Crystal	Symmetry	Functional	V/N [A^3/atom]
cubic TaV3Mo2Os2	Pn-3m	SevenNet-l3i5 (machine-learned potential)	14.8
tetragonal HfSc5Ru4Ni2	I4/mmm	HSE06	16.2